Fe-Pt-Ni compound Fe4Pt5Ni [P4/mmm] by PBEsol (remark: without LO-TO splitting) => highest Γ-point phonon frequency 269 cm-1
lanthanum cobaltate [Pnma] by r2SCAN (remark: doubtful: the average over energy may be far from the value at the Fermi level itself, and can even change the other way) => density of states N(E) averaged over approximately EF ± 0.4 eV 0.123 states/eV per atom
silver copper indium sulfide Ag2CuInS4 [I-4], (1 0 0) surface, t_film = 5.6 Å by HSE06 => ionisation energy 6.05 eV
Ba3Fe2BiO9 [P-3m1], neutral Ba vacancy (site 1 of 2), 30-atom cell by r2SCAN => density of states N(E) averaged over approximately EF ± 0.4 eV 0.260 states/eV per atom, near-EF spin polarization -22.00 %, cell spin magnetic moment 13.19 μB, maximum atom-resolved spin moment 2.970 μB
TaS2H [R3m], sheet, 1 layer by LDA => cleaving energy 0.19 J m-2
Ti2Ta2GeSi [P4mm], neutral Kr interstitial, 24-atom simulation cell by PBEsol => density of states N(E) averaged over approximately EF ± 0.4 eV 0.568 states/eV per atom
Hf-Mn-Ir compound Hf3MnIr2 [P4/mmm], (1 1 0) surface, t_film = 9.2 Å by mBEEF (remark: doubtful: it includes the strain energy of another functional's geometry) => E_surf 1.82 J m-2
cesium actinium sulfide CsAcS2 [R-3m], As substitutional on S, sublattice concentration 1/14 by r2SCAN => substitutional energy 3.30 eV
ScTaO4 [P2/m], neutral Sc vacancy, 24-atom cell, from the pure elements by r²SCAN+rVV10 => formation enthalpy 14.47 eV
Mg-Mn-Sn compound MgMnSn4 [Fmmm], neutral Mn self-interstitial, 24-atom simulation cell by HSE06 => density of states N(E) averaged over approximately EF ± 0.4 eV 0.389 states/eV per atom, near-EF spin polarization -1.27 %, cell spin magnetic moment 3.968 μB, maximum atom-resolved spin moment 4.082 μB
Fe5Co6Al [Immm], (001) surface, 17.9 Å film by HSEsol (remark: doubtful: it includes the strain energy of another functional's geometry) => E_surf 3.10 J m-2
Mg2C3 [C2/m], (100) surface, 9.3 Å film by r²SCAN+D3(BJ) => computed minimum direct energy gap 1.370 eV
yttrium manganese silicide YMn2Si2 [I4/mmm] by PBEsol+DMFT => largest long-lived d-shell local moment in the paramagnetic state 1.807 μB, max. d-shell μ_inst 2.535 μB
La2Sc2O4SeS [Amm2] by PBEsol => volume per atom 17.1 Å^3/atom
NbMoS2Se2 [Imm2], neutral Se vacancy defect (next to 3 Mo), 24-atom supercell, referenced to the pure elements by PET-OMAD-S (machine-learned potential) (remark: doubtful: it includes the strain energy of another functional's geometry) => formation enthalpy 3.09 eV
Rh-Zn-Ga compound RhZn2Ga [P63/mmc], neutral Rh-on-Ga antisite, 32-atom simulation cell by r2SCAN => mean outward relaxation of the nearest neighbours around the defect -0.147 Å, largest atomic shift in the host crystal 0.561 Å